First-principles data

* amorphous oxide of In and Ga in the atomic ratio 1:1, O atom (neighbours Ga at 1.86 Å (which has 4 O), In at 2.23 Å (6 O), In at 2.31 Å (5 O), In at 2.31 Å (6 O)), defect-free quenched configuration #3, spectral broadening 1 eV, measured ZnO peak used as the energy calibration standard: LAK with a full core hole on r2SCAN geometries (remark: not checked against measurements; a learned potential made the glass) peak absorption cross section at the oxygen K edge (1st peak out of 4) 1.04 Mb, X-ray absorption cross-section σ at the 2nd of 4 O K-edge peaks 0.85 Mb, O K-edge XANES peak cross-section (peak 3 of 4) 0.54 Mb, absolute height of the 4th of 4 oxygen K-edge XAS peaks 0.33 Mb
* CHCHCHCCH* + O* -> CHCCHCHC* + OH* on Ru (10-11): RPBE//rev-vdW-DF2 (remark: not checked against measurements) ΔrE for separately adsorbed species 0.19 eV
* amorphous In-Ga-Zn-O (In:Ga:Zn = 2:1:1), Ga atom (bonded to 4 O; 3.74 Å from the defect) at interstitial H (charge -1; as H on metal; nearest metals Zn at 1.6 Å, In at 1.8 Å, In at 3.2 Å, In at 3.4 Å and Ga at 3.5 Å): r2SCAN meta-GGA (remark: such values missed their lab check; a learned potential made the glass; usually not the lowest form at this charge; includes a lasting rearrangement of the glass) nuclear quadrupole coupling constant C_Q of ⁷¹Ga -15.6 MHz, ηQ 0.10
* (Ca, Hf)-codoped w-GaN with Ca on 16.7% and Hf on 16.7% of cation sites, 0 GPa, Ga32Ca8Hf8N48 quasirandom supercell, single configuration, one polar domain: r2SCAN meta-GGA (remark: the same calculation in r2SCAN+rVV10 missed its lab check) piezoelectric charge constant d33 10.3 pm/V, piezoelectric charge constant d31 -4.6 pm/V, piezoelectric charge constant d15 -4.1 pm/V, thin-film piezoelectric coefficient d33,f along c, substrate-clamped 5.85 pm/V
* rutile SnO2 (P42/mnm), substitutional Mo on the Sn site (Mo_Sn), charge +2, atom: Sn with 6 O at 2.02 to 2.18 Å, 3.2 Å from the defect: HSE06 ΔSCF on r2SCAN geometries (remark: such values missed their lab check, which had only other elements) Sn 3d core-level binding energy shift from the defect-free crystal 1.01 eV
* Zn,O-codoped wurtzite Al0.75Sc0.25N with 2.08% of the cation sites occupied by Zn and 2.08% of the anion sites by O, unstressed, disorder represented by a single Al35Sc12ZnN47O quasirandom cell: r2SCAN+rVV10 (remark: not checked against measurements) unit-cell dimension a 3.219 Å, unit-cell edge c 5.013 Å
* SiCl adsorbed on the Si-terminated C54-TiSi2(111) surface precovered with 17.6 Si atoms/nm², in-plane cell area 1.36 nm²: RPBE//rev-vdW-DF2 (remark: the same calculation in rev-vdW-DF2 missed its lab check on clean surfaces; the surface itself rearranges; the layer rearranges into a lower form than its reference; an adsorbed state may be short-lived; the layer has a lower arrangement that the search missed; the search may have missed a lower arrangement of the layer) formation energy referenced to gas-phase SiH4, HCl and H2 -0.93 eV, change in adsorption energy relative to the clean surface (positive = weaker binding) -0.47 eV
* the reaction Ni(CH2CHCH2)2* → Ni(CH2CHCH2)(CH2CHCH)* + H* on Ni(111): harmonic transition-state theory on RPBE//rev-vdW-DF2 (remark: it probably has a faster way to split) log₁₀ of the forward rate constant kf (s⁻¹) at 200 °C 8.2, log₁₀ of the forward rate constant kf (s⁻¹) at 300 °C 9.2, log₁₀ of the forward rate constant kf (s⁻¹) at 400 °C 9.8, log10(k_rev/s⁻¹) at 300 °C, per site at unit coverages 2.8, log10 γ at 300 °C, γ = reaction probability per gas-surface collision -8.1
* gaseous Si(SiH3)F3⁺, doublet, cation of: trifluoro(silyl)silane: ωB97X-D3(BJ) central-atom Hirshfeld charge q(Si) 0.75 e, Hirshfeld charge on SiH3 0.56 e, Hirshfeld charge on each F atom -0.10 e, Hirshfeld spin population on the central Si atom 0.35, SiH3 group spin population (Hirshfeld) 0.48, Hirshfeld spin on each F 0.06
* gas-phase reaction AsH2Et → AsH + C2H6: r2SCAN-D4//PBE0-D3(BJ) (remark: not checked against measurements; the products need a change of spin) enthalpy of activation, ΔH‡, at T = 298 K for one step 198.8 kJ mol⁻¹
* antipolar Pbca phase of ZrO2 with 6.25% of the cations replaced by Al, another 6.25% by Gd and 3.12% of the O atoms removed for charge compensation, unstressed, disorder represented by a single Zr28Al2Gd2O62 quasirandom cell: HSE06 on r2SCAN+rVV10 geometries (remark: not checked against measurements; a more distorted form of the stress-free polar phase is lower) energy referenced to the polar Pca21 structure -12.5 meV per formula unit
* polar orthorhombic (Pca21) Hf0.5Zr0.5O2 with Ga on 12.5% of the cation sites and compensating vacancies on 3.12% of the O sites, stress-free, one quasi-random Hf14Zr14Ga4O62 cell, uniform polarization reversal with oxygen crossing the cation planes, through Pbcm: r2SCAN meta-GGA (remark: not checked against measurements; includes an atom's hop to another site) ΔEsw (switching barrier) 152.9 meV per formula unit, energy difference between the reversed and initial states at fixed dopant positions 17.0 meV per formula unit, spontaneous polarization Ps (half the switched charge along c) 77.3 μC/cm²